{"compound": "RbTi8BeBi4", "space_group": "I-4", "method": "the learned potential PET-MAD, at its own relaxed structure and not DFT's", "equilibrium volume predicted by a machine-learned interatomic potential [Å^3/atom]": 26.06, "formation energy ΔEf with structures relaxed and evaluated by a machine-learned interatomic potential [eV per atom]": -0.113, "ΔE_MLIP vs. competing phases (all phases MLIP-relaxed) [meV per atom]": 192}
{"compound": "CuBe6Zn4B", "space_group": "R-3m", "method": "the learned potential PET-MAD, at its own relaxed structure and not DFT's", "equilibrium volume predicted by a machine-learned interatomic potential [Å^3/atom]": 9.81, "formation energy ΔEf with structures relaxed and evaluated by a machine-learned interatomic potential [eV per atom]": 0.057, "ΔE_MLIP vs. competing phases (all phases MLIP-relaxed) [meV per atom]": 115}
{"compound": "Co3USi2", "space_group": "#191", "method": "the learned potential PET-OMATPES, at its own relaxed structure and not DFT's", "equilibrium volume predicted by a machine-learned interatomic potential [Å^3/atom]": 13.48, "formation energy ΔEf with structures relaxed and evaluated by a machine-learned interatomic potential [eV per atom]": -0.465, "ΔE_MLIP vs. competing phases (all phases MLIP-relaxed) [meV per atom]": 69}
{"compound": "Rh5Li9", "space_group": "#82", "method": "the learned potential PET-MAD, at its own relaxed structure and not DFT's", "equilibrium volume predicted by a machine-learned interatomic potential [Å^3/atom]": 16.57, "formation energy ΔEf with structures relaxed and evaluated by a machine-learned interatomic potential [eV per atom]": 0.125, "ΔE_MLIP vs. competing phases (all phases MLIP-relaxed) [meV per atom]": 270}
{"compound": "Ga2Co3Y", "space_group": "#191", "method": "the learned potential PET-OMATPES, at its own relaxed structure and not DFT's", "equilibrium volume predicted by a machine-learned interatomic potential [Å^3/atom]": 14.60, "formation energy ΔEf with structures relaxed and evaluated by a machine-learned interatomic potential [eV per atom]": -0.311, "ΔE_MLIP vs. competing phases (all phases MLIP-relaxed) [meV per atom]": 81}